First-principles data

Task: estimate the HISS + transition-state theory with r²SCAN prefactors result for vacant O site in amorphous InGaZnO₄ (3 K/ps quench) (mean over samples) (remark: a learned potential made the glass; not checked against measurements).
Answer: activation energy Ea for diffusion of the defect with charge +2 between 100 and 400 °C 1.75 eV

Task: estimate the rev-vdW-DF2 result for the reaction Ti(N(CH3)2)2Cl2* → Ti(N(CH3)2)Cl2* + N(CH3)2* on Si-terminated C54-TiSi2(111).
Answer: Ti-N separation at the saddle point for the dissociating bond 3.17 Å, abs(ν_imag) at the TS, rigid slab 109 1/cm, Bader charge on the adsorbate in the transition state (net) -0.99 e and zero-point energy correction to the forward activation energy -0.04 eV

Task: estimate the DFT (r2SCAN) result for a pair made of a C dopant on an O site and a Ta dopant on a Hf site in ordered Hf₀.₅Zr₀.₅O₂ (space group Pc) (polar orthorhombic phase, Hf and Zr in alternate (001) planes, charge -1, at a 4-fold site of O, C1 symmetry, atom: the defect's C, with 1 Ta, 2 Zr, 1 Hf and 4 O as neighbours).
Answer: Einstein frequency along the stiffest axis (all other atoms fixed) 873 1/cm, single-atom vibrational frequency along the axis of intermediate stiffness with all other atoms frozen 651 1/cm and Einstein-oscillator wavenumber ν̃_E for one atom vibrating along its axis of smallest force constant in an otherwise rigid lattice 592 1/cm

Q: What does DFT (r2SCAN) give for a Ti dopant on a Hf site in m-HfO₂ (net spin 1 μB at charge -1 and 2 μB at charge -2) (remark: the host also self-traps holes; such energies were too low in their lab check)?
A: The vertical emission energy for recombination of a valence band hole with the defect in charge state -2 is 3.71 eV.

Task: estimate the PBEsol on HSE06 geometries result for a pair made of a Mg dopant on a Zn site and a Zn monovacancy in zincite (OZn) (charge 0, spin 1, about C1 symmetry, nucleus: Zn with 4 O at 1.94 to 2.01 Å, 2.01 Å from the atom with the most spin).
Answer: ⁶⁷Zn electric quadrupole coupling e²qQ/h 12.0 MHz and Voronoi atomic spin population ρ 0.015 electrons

Task: estimate the DFT (r2SCAN) result for Si (space group Fd-3m) (in compression along [111], other stresses relaxed) (remark: on a k-mesh that may miss the band edges).
Answer: calculated Eg under 0% compression 0.80 eV, calculated Eg under 0.8% compression 0.72 eV, calculated Eg under 2% compression 0.59 eV, calculated Eg under 4% compression 0.31 eV, calculated Eg under 6% compression 0.00 eV and calculated Eg under 8% compression 0.00 eV

Q: What does r²SCAN+rVV10//rev-vdW-DF2 give for CH₃C adlayer on Si-terminated CoSi₂(111) (1.12 nm² cell) (remark: not checked against measurements; lies above a mixture of thinner and denser layers in rev-vdW-DF2)?
A: The adsorbate formation energy averaged over the layer, 1.8 nm⁻², with chemical potentials set by CH₄(g) and H₂(g) is 2.58 eV.

Q: What does transition-state theory on PBEsol with r²SCAN+rVV10's prefactor give for a single Cu adatom on Cu(100) with Ga in a quarter of its top layer (remark: not checked against measurements; the added element's arrangement is assumed)?
A: The jump rate per path along the easiest diffusion direction at 25 °C is 320 s⁻¹, the jump rate per path along the easiest diffusion direction at 100 °C is 34000 s⁻¹, the jump rate per path along the easiest diffusion direction at 250 °C is 6.8e+06 s⁻¹ and the jump rate per path along the easiest diffusion direction at 400 °C is 1.3e+08 s⁻¹.

Q: What does DFT (r2SCAN) give for Cu on Si's site in 4H-SiC (space group P63mc) (on the hexagonal site of Si, net spin 3 μB at charge 0 and 2 μB at charge -1) (remark: this method missed its lab check)?
A: The (-/0) CTL above the VBM is 0.97 eV and the (-/0) CTL below the CBM is 1.64 eV.

Task: estimate the RPBE result for a Cr dopant on an Al site in AlRu (space group Pm-3m) (remark: not checked against measurements; it's magnetic in only some functionals).
Answer: E_f − E_f,min for Cr sites, Ru-rich limit bounded by zero native defect formation energy 0.00 eV, E_f − E_f,min for Cr sites, Al-rich limit bounded by zero native defect formation energy 0.46 eV and E_f − E_f,min for Cr sites at mid-range chemical potentials 0.00 eV

Task: estimate the a collision-limit estimate on ωB97M-V//PBE0-D3(BJ) with Lindemann falloff result for the gas-phase reaction Sc(Me-amd)3 → Sc(CH3NC(CH3)NCH2)(Me-amd)2 + H (Me-amd: N,N'-dimethylacetamidinate) (remark: not checked against measurements).
Answer: log10 of the upper-bound rate coefficient in s⁻¹ (300 °C, 100 Pa N₂ buffer gas) -16.3

Q: What does ωB97X-D3(BJ) give for gaseous SiH2(NEtMe)⁻ (singlet, anion of: (ethylmethylamido)dihydridosilicon)?
A: The stockholder (Hirshfeld) charge on Si is -0.26 e, the minimum Hirshfeld atomic charge among terminal H atoms on the central Si is -0.17 e, the highest Hirshfeld atomic charge of a terminal hydrogen bound to the central silicon is -0.16 e and the Hirshfeld partial charge on the ethylmethylamino group is -0.41 e.